Calculations on BaSr(O2)2 in C2/m, no. 12 with r2SCAN yield an atomic volume of 15.6 Å³ per atom.

With HSE06, we obtain for Mg4Te3S in P-43m a calculated bandgap of 2.87 eV.